## Fe₂PtPdNi₂ in P4/mmm
PBEsol results
magnetization M: 1.24 μB per atom

## MgNbCo₂ in P4/mmm
r2SCAN results
magnetization M: 0.33 μB per atom

## Hf₂TiVTe₈ in C2/m
v2-sregTM results
magnetization M: 0.12 μB per atom

## MnAu3, (0001) film, about 9 Å thick, with Cu for the outermost Au
r2SCAN results
magnetization M: 1.16 μB per atom

## Co₃Cu in P4/mmm, (110) surface plane, 8.7-Å-thick slab
r2SCAN results
magnetization M: 1.38 μB per atom

## Rb4IrO4 in C2/m, (010) surface, 9.7 Å film
PBEsol results
remark: doubtful: two programs disagree under PBEsol
magnetization M: 0.30 μB per atom

## LiMnCl3 in R-3
PBEsol results
magnetization M: 1.00 μB per atom

## trivanadium tetrasulfide in C2/m
LDA results
remark: not the ground state
magnetization M: 0.24 μB per atom

## Co₂CuAl₃ in P4/mmm, (101) surface plane, 5.4-Å-thick slab
PBEsol results
magnetization M: 0.16 μB per atom

## Ti₆CoCu₅ in C2/m
r2SCAN results
magnetization M: 0.52 μB per atom

## MnNi₄Ge in C2/m, (100) surface plane, 15.0-Å-thick slab
HSEsol results
magnetization M: 1.04 μB per atom

## ErMn₂Ge₂ in I4/mmm
PBEsol results
magnetization M: 1.30 μB per atom

## Mn₃Fe₄Co₂Ni in Pmmm, (110) surface plane, 8.0-Å-thick slab
PBEsol results
remark: doubtful
magnetization M: 0.75 μB per atom

## Fe5Rh, (100) film, about 13 Å thick, with Os for the outermost Fe
r2SCAN results
magnetization M: 1.91 μB per atom

## MnAg₃S₄ in I-42m, (100) surface plane, 8.4-Å-thick slab
HSE12s results
magnetization M: 0.25 μB per atom

## Hf₂Mn₃Ga in P6₃/mmc, (10-10) surface plane, 12.7-Å-thick slab
PBEsol results
magnetization M: 0.21 μB per atom